Computed values

InGaZnO₄ quenched into the amorphous state at 3 K ps⁻¹, O atom (bonded to 1 Ga and 3 Zn; 3.79 Å from the defect) at an O vacancy holding one H (charge -1; as H on metal; the missing O was bonded to 2 In and 1 Zn; nearest metals In at 1.8 Å, In at 1.8 Å, Zn at 2.0 Å, Ga at 3.0 Å and Ga at 3.4 Å) by LAK on r2SCAN geometries (remark: such values missed their lab check; a learned potential made the glass; metals trap two of the electrons, and in HSE06 such forms are almost never as stable as charge +1) => quadrupole coupling C_Q of ¹⁷O -3.68 MHz
S_Si substitutional defect at the (112) symmetric [11̄0]-tilt grain boundary in C11b MoSi₂, A = 0.82 nm² per solute by RPBE (remark: not checked against measurements) => segregation energy from a substitutional site in bulk MoSi2 (negative if bound) (most stable site) -0.96 eV
amorphous Si2N2O, reaction Si-O + HBr → Si-Br + H-O of one molecule with one Si-O bond, at one 1.63 Å bond picked as typical, with the attacked Si bonded to 2 O and 2 N, and the leaving O to 2 Si at an angle of 135° to the bond by PBE0-D3(BJ) on r2SCAN+rVV10 geometries (remark: barely checked against measurements; a learned potential made the glass; probably about 0.2 eV too low, to judge by coupled cluster on molecules; the highest of 2 saddles) => transition-state energy (relative to the free gas and the empty glass) 3.31 eV, activation barrier (from the molecule's lowest state beside the bond) 0.34 eV
gas-phase reaction Pb(NEt2)2 → PbH(NEt2) + EtN=CHMe by transition-state theory on CCSD(T)//PBE0-D3(BJ) (remark: not checked against measurements) => log10 of the high-pressure rate constant in s⁻¹ (200 °C) 0.4, log10 of the high-pressure rate constant in s⁻¹ (300 °C) 2.7, log10 of the high-pressure rate constant in s⁻¹ (400 °C) 4.3
monoclinic hafnium dioxide, point defect Hᵢ, spin magnetic moments of 0 and 1 μB in charge states +1 and 0, respectively, metastable in charge state 0 by DD-r2SCAN + one-dimensional multiphonon theory with HSE06 coupling (remark: one charge is never the lowest (negative U); from an extrapolated curve; near or past the s-wave limit, so it only shows fast capture; such values missed their lab check badly, and real capture can be far faster) => direct multiphonon capture cross-section at 300 K (electron capture at charge +1) 7.9e-13 cm²
cubic Y2O3 [Ia-3], As on Y's site, on the 8a site with 6 O neighbours at a mean 2.28 Å, in the growth that favours it most, with chemical potentials relative to the elements of 0 eV for As and -6.08 eV for Y by r2SCAN with HSE06 band edges (remark: not checked against measurements) => formation energy with Fermi level at valence band top (charge +2) -3.34 eV, formation energy with Fermi level at valence band top (charge +1) -0.33 eV, formation energy with Fermi level at valence band top (charge 0) 1.62 eV, formation energy with Fermi level at valence band top (charge -1) 6.43 eV, formation energy with Fermi level at valence band top (charge -2) 10.38 eV, formation energy with Fermi level in mid gap 1.62 eV
polar orthorhombic (Pca21) HfO2 with Si on 6.25% of the cation sites, with the dopants filling adjacent cation planes in turn, normal to the polar phase's c axis, stress-free, Hf30Si2O64 cell, uniform polarization reversal with oxygen crossing the cation planes, through Pbcm by PBEsol (remark: not checked against measurements) => switching barrier 200.1 meV per formula unit, energy of the reversed state relative to the start, with the dopants left in place 0.0 meV per formula unit, spontaneous polarization (half the charge switched along c) 75.6 μC/cm²
crystalline silicon (Fd-3m) with 9.2×10²⁰ cm⁻³ of bismuth impurities occupying 1.85% of the lattice sites, without spin-orbit coupling, periodic arrangement of neutral dopant atoms, undoped bulk r2SCAN cell dimensions by r2SCAN (remark: not checked against measurements) => number of free electrons per dopant 1